DFT results

Compound, Symmetry, System, Method, Net magnetic moment [μB/atom]
monoclinic FeTaO4, P21/c, "ε_[100] = +1.2%, uniaxial", PBE, 0.00
monoclinic HfVO4, P21, +2% (010) biaxial strain, PBE, 0.17